Calculated properties

We ran HSE06 on Pd on Zr's site in monoclinic ZrO2 (space group P21/c) (net spin 0 μB at charge -2 and 1 μB at charge -3) (remark: the host also self-traps holes; such values missed their lab check) and found that its emission width at 0 K (hole capture at charge -3) is 0.62 eV.
When the etch step (*Ge)GeH2Cl + H2O(g) → *GeH + GeH2Cl(OH)(g) (H2O breaking the last Ge-Ge back bond) on H-terminated Ge(111) (one H per surface Ge atom) (1.25 nm² cell) is calculated with r2SCAN+rVV10 (remark: not checked against measurements), the adsorption energy before reaction (negative if bound) is -0.24 eV, the reaction energy (from the separated reactants to the separated products) is 0.40 eV, the reaction energy (from the separated reactants to the adsorbed products, before desorption) is 0.21 eV and the desorption energy of the gaseous product is 0.19 eV.
When an ordered monolayer of the carboxylic acid C5H10O2 (R-COOH → RCOO* + ½ H2, R = butyl) on pristine NiAl(110) (4.33 molecules per nm², 1 per cell) is calculated with optB88-vdW on rev-vdW-DF2 geometries (remark: not checked against measurements), the reaction energy per molecule (from the uncoated surface and the gas, negative if favourable) is -2.07 eV.
We ran rev-vdW-DF2 on a bilayer of α-In2Se3-type Ga2Te3 (fourfold side down) on α-In2Se3-type Ga2Te3 (fourfold side up) in AcBbA BaAcB stacking (sites lettered from the bottom, anions in capitals) (remark: not checked against measurements; rough, as the gap is nearly or fully closed; a layer's own planes slip at some shifts, so it may keep its form only by symmetry) and found that its valence band maximum relative to the vacuum above is -5.262 eV and its conduction band minimum relative to the vacuum above is -5.158 eV.
We ran HSE06 on a K atom occupying a Ga lattice site in β-Ga₂O₃ (space group C2/m, no. 12) (charge -1, spin 1/2, on the Ga site with 6 O at a mean 2.00 Å, about C1 symmetry, nucleus: K with 7 O at 2.29 to 2.99 Å, part of the defect, 2.35 Å from the atom with the most spin) (remark: this charge is never the stable one) and found that its quadrupole coupling eQVzz/h of ³⁹K is 7.66 MHz, its field-gradient asymmetry η is 0.54, its net spin on the atom (in its Voronoi cell) is 0.025 electrons, its net s spin on the atom (in its PAW sphere) is 0.001 electrons, its net p spin on the atom (in its PAW sphere) is 0.017 electrons and its net d spin on the atom (in its PAW sphere) is 0.002 electrons.
We ran HSE06 on a vanadium atom occupying a Ti lattice site in anatase TiO₂ (charge +2, spin 1/2, about C1 symmetry, nucleus: O with 1 V at 1.91 Å and 2 Ti at 1.99 to 2.01 Å, 2.64 Å from the atom with the most spin) (remark: a lower, rearranged state exists) and found that its principal ¹⁷O hyperfine value (smallest in size) is -2.52 MHz, its principal ¹⁷O hyperfine value (middle in size) is -2.79 MHz, its principal ¹⁷O hyperfine value (largest in size) is -22.6 MHz and its core-polarization part of the isotropic ¹⁷O hyperfine coupling is 5.50 MHz.
When rhodium thermal ALD on Rh(100), metal precursor [RhCl(CO)₂]2, second reactant O₂, third reactant H₂ (doses: 10 Pa for 2 s then 100 Pa for 10 s then 100 Pa for 10 s, with 5 s purges) is calculated with a mean-field microkinetic model on rev-vdW-DF2 (worse than guessing on published processes) (remark: this model missed its lab check; the model has no sink for the precursor's carbon, so any that stays limits growth; no sign that the precursor is stable; saturation is unsure, as dense layers rebuild the surface; the film may be impure; by-products leave only because the model's crowding weakens their binding), the highest temperature of the ALD window (scanned from 50 to 400 °C) is 225 °C.
When a near-interface Ga dangling bond with three As back-bonds at Al₂O₃/In₀.₅Ga₀.₅As(110) (1.2 Å into the In0.5Ga0.5As from interface 1, the upper (110) face of In0.5Ga0.5As against Al2O3, total charge 0, reaction: Ga• + H2O → Ga-OH + H) is calculated with HISS + transition-state theory with a kT/h prefactor (remark: one path at one site in one model; the released atom ends up bonded, not free; a carrier stays in the bands, so the reacting atoms have another charge; not checked against measurements), the log10 of the zero-point-corrected forward rate per second (at 125 °C) is 10.8, the log10 of the zero-point-corrected forward rate per second (at 400 °C) is 11.9, the log10 of the zero-point-corrected reverse rate per second (at 125 °C) is -2.2 and the log10 of the zero-point-corrected reverse rate per second (at 400 °C) is 4.2.
We ran PBEsol on the band of the O-H stretch of weakly hydrogen-bonded OH bonded to Si (the higher in wavenumber of 2 such; 2 modes per cell) at the reacting site before the step O-H* + Mo(NMe2)4 → O-Mo(NMe2)3* + HNMe2 on hydroxylated (101) face of α-cristobalite SiO₂ with 4.9 OH nm⁻² present as single silanols (1.6 nm² cell) (remark: such values missed their lab check in r2SCAN+rVV10) and found that its harmonic wavenumber (intensity-weighted mean) is 3589 cm-1.
When N at a subsurface interstitial site of Ru(101̄1) (the most weakly bound atom of an adsorbed layer of 4.5 N atoms/nm² (3 per cell), with the others left on the surface, most stable site up to 2.15 Å deep) is calculated with r2SCAN+rVV10 on rescaled rev-vdW-DF2 geometries (remark: the same calculation in rev-vdW-DF2 missed its lab check on pure metals), the energy relative to N on the surface is 1.82 eV.
We ran TASK on r2SCAN+rVV10 geometries on 2H-WSe2 (P63/mmc) with Br on 1.56% of the Se sites (5.0×10²⁰ cm⁻³) (bulk layered crystal, periodic array of neutral dopants, at the undoped r2SCAN+rVV10 lattice, no spin-orbit coupling) (remark: not checked against measurements; its carriers are neither clearly free nor bound) and found that its energy of the conduction valley at 0.25 of the way from K to H relative to the band edge (undoped host) is 0.096 eV, its depth of the valence valley at K below the valence band edge (undoped host) is 0.222 eV and its change on doping in the depth of the valence valley at K below the valence band edge is -0.011 eV.
We ran HISS on Y on Al's site next to a vacancy of O in alpha-Al2O3 (space group R-3c) (net spin 1 μB at charge +3 and 0 μB at charge +2) (remark: this method missed its lab check) and found that its transition level above valence band (+3/+2) is 0.79 eV and its transition level below conduction band (+3/+2) is 8.65 eV.
When a Ga–Li defect pair (Ga_Al–Li_Al) in AlN (charge +1, spin 3/2, about Cs symmetry, nucleus: Al with 4 N at 1.87 to 1.89 Å, 3.81 Å from the atom with the most spin, mean of 2 alike) is calculated with HSE06 (remark: the isotropic part lacks core polarization), the principal ²⁷Al hyperfine value (smallest in size) is -8.03 MHz, the principal ²⁷Al hyperfine value (middle in size) is -9.17 MHz and the principal ²⁷Al hyperfine value (largest in size) is -9.31 MHz.
When an O atom (bonded to 2 Si of the surface) of reacted N2O (split into N2 (with no bond to the surface) and O (on Si)) on Si₀.₅Ge₀.₅(100)-(2×1):Cl with one Cl per dimer atom (coverage 0.82 per nm²) is calculated with PBEsol ΔSCF on r2SCAN+rVV10 geometries (remark: not checked against measurements; one random arrangement of the alloy; other products may be lower), the core-level O 1s binding-energy shift (relative to O bonded to N in gaseous N2O) is -4.70 eV.
When a C atom (in C6H18HfN3; bonded to 3 H and N; one of 6 alike) of the adsorbed product of the step N-H* + Hf(NMe2)4 → N-Hf(NMe2)3* + HNMe2 on GaN(101̄0) with 1 ML of NH₂ on Ga and 1 ML of H on N (1 ML = one per top-layer atom of that element) (coverage 1.01 per nm²) is calculated with r2SCAN ΔSCF on r2SCAN+rVV10 geometries (remark: its lab check passed, but had no case like this; the product may have lower forms), the core-level C 1s binding energy (from the vacuum level of the adsorbate-free surface, calibrated to one measured line) is 289.38 eV.
When an Al–Ge defect pair (Al_La–Ge_La) in hexagonal La₂O₃ (space group P3̄m1, no. 164) (charge -3, atom: Ge with 2 O at 1.96 to 2.09 Å and 1 La at 3.24 Å, part of the defect) is calculated with r2SCAN ΔSCF (remark: such values missed their lab check), the core-level Ge 2p binding-energy shift (relative to Ge on La's site at charge +1) is -2.76 eV, the initial-state part of the Ge 2p shift (relative to Ge on La's site at charge +1) is -1.91 eV and the final-state (screening) part of the Ge 2p shift (relative to Ge on La's site at charge +1) is -0.85 eV.